According to harmonic transition-state theory on optB88-vdW//rev-vdW-DF2, CH3CH(CH3)NH2* → CH3CH(CH3)NH* + H* on the Al-terminated NiAl(100) surface (remark: the same calculation in rev-vdW-DF2 missed its lab check on barriers) has a log₁₀ of the forward rate constant k_f (s⁻¹) at 200 °C of 7.0, a log₁₀ of the forward rate constant k_f (s⁻¹) at 300 °C of 8.1, a log₁₀ of the forward rate constant k_f (s⁻¹) at 400 °C of 8.9, a log10 of the reverse reaction rate per site in s⁻¹ at unit coverages and 300 °C of -2.4 and a reactive sticking coefficient at 300 °C (log10) of 0.0.

At the DD-PBE0 on HSE06 geometries level, the Hf_Ge–V_Ge complex in alpha-quartz germania (P3_121) (charge -1, spin 1/2, about C1 symmetry, nucleus: O with 1 O at 1.31 Å and 1 Hf at 2.57 Å, part of the defect and with the most spin) shows an isotropic hyperfine parameter a for ¹⁷O of -62.4 MHz, an anisotropic ¹⁷O hyperfine coupling constant b (A∥ = a + 2b) of -118 MHz, a ¹⁷O nuclear quadrupole coupling e²Qq/h of 18.1 MHz and a spin density integrated over the atom's Voronoi cell of 0.678 electrons.

According to RPBE//r2SCAN+rVV10, the reaction 1/2 I2(g) → I(surface) on InP(110) + 12.2 I/nm² (adsorbed on the bare surface) (1.47 nm^2 surface supercell) (remark: r2SCAN+rVV10 missed its lab check on metals; a lower structure may exist; a rebuilt layer, which a real surface needn't reach) has a mean energy of reaction for building up this coverage from zero of -0.43 eV and an average reaction energy from 10.9 per nm² to this coverage of -0.11 eV.

According to r2SCAN on r2SCAN+rVV10 geometries, a free-standing (001) film of 6 cation layers cut from polar orthorhombic (Pca21) Hf0.5Zr0.5O2 (polar axis c, Hf and Zr in alternate planes, 1×2 cell, with 2 × (OH⁻ added on the positive face and H⁺ added on the negative face), doped with 1 Mg for Hf and 1 O vacancy per 53 Å² cell, dopants in the outermost cation layer at the polarization's negative face) (remark: not checked against measurements; includes a lasting rearrangement of the host) has an energy of solution of Mg from B1 MgO, releasing monoclinic HfO2 of -0.183 eV per Mg.

At the ωB97X-D3(BJ) level, the reactant complex of the gas-phase abstraction Ti(N(CH3)2)2Cl2 + OH → Ti(CH3NCH2)(N(CH3)2)Cl2 + H2O (doublet) shows a scissile C–H bond distance of 1.10 Å, a Mayer bond index of the C-H bond that the reaction cleaves of 0.94, an O–H distance (bond formed in the reaction) of 2.34 Å and a Mayer bond order of the O–H bond formed in the reaction of 0.00.

According to r2SCAN+rVV10, perovskite-phase BaZrO3 with 1 yttrium substituted for zirconium and 1 hydrogen interstitial for every 8 formula units (most stable of the configurations tested, unstressed, P1 space group) (remark: not checked against measurements) has a Zr effective coordination number of 5.9, a max. Zr displacement from ideal site of 0.11 Å, a ⟨Y–X⟩ bond length of 2.202 Å, a smallest nearest-neighbor distance around Y of 2.131 Å, an Y effective coordination number of 5.9 and a max. Y displacement from ideal site of 0.13 Å.

At the RPBE//r2SCAN+rVV10 level, the etch step (*N)SiF3 + H(g) → *N• + SiHF3(g) (H• breaking the last Si-N back bond, from the Si side; once the site has reacted with 2 HF) on non-crystalline Si3N4 with areal densities of 4.3 fluorine atoms/nm² and 4.3 NH groups/nm² (initial-state d(Si–F) = 1.57, 1.58, 1.58 Å, d(Si–N) = 1.67 Å, broken bond 1.67 Å, 1.16 nm² surface cell) (remark: not checked against measurements; one patch of a glass that a learned potential made; one site of one small amorphous model; the surface is metastable, as it has a lower form) shows a ΔE_ads prior to reaction (< 0 when bound) of 0.09 eV.

At the GGA-PBEsol level, Sb migration by the vacancy mechanism in 3C-SiC (F-43m) (path: the lowest for long-range travel, on Si's site, paired with a vacancy of Si, charge +1) (remark: not checked against measurements) shows a diffusion barrier of 6.41 eV, a migration volume ΔV_m = ∂E_m/∂P of 9.9 Å³, a minimum ∂E_m/∂ε_biax over orientations, (001) plane, tensile strain positive of -330 meV/%, a dE_m/dε for in-plane biaxial strain, (001) plane (ε > 0 in tension, max. over orientations) of 105 meV/%, a minimum strain derivative of the migration barrier over orientations, uniaxial stress along [110] (tensile strain positive) of -186 meV/% and an upper limit over orientations of the slope of hopping barrier versus tensile strain, uniaxial loading along [110] of 111 meV/%.